initially bare cubic TaN(100), then modified (added F: 2.6 per nm²), recoil ejection of F from the surface, PKA: outermost F with 1 F–Ta bond to the surface, direction: outward normal, cell: 0.77 nm², temperature: 0 K by r2SCAN meta-GGA → F–Ta bond length to the surface before the recoil 1.93 angstrom, pre-recoil Bader charge QB of the F that receives the kick -0.70 e, pre-recoil average Bader net charge of the tantalum atoms bonded to it 2.21 e